Simulation summary

When Sn3Se2S4 (P-1) is calculated with MACE-MPA-0+D3(BJ) (machine-learned potential), the lowest optical phonon at the zone centre (negative if imaginary) is 69.10 cm⁻¹.

We ran rev-vdW-DF2 on a Cr-on-W substitution (next to 3 Se and 3 Te) in trigonal ordered WSe1.5Te0.5 (P3m1, No. 156) (1 in 8) (remark: doubtful) and found that its lattice constant a is 3.351 Å, its lattice constant c is 13.31 Å, its mean distance from the doped site to its 6 nearest neighbours is 2.558 Å and its change in volume per atom is -0.760 %.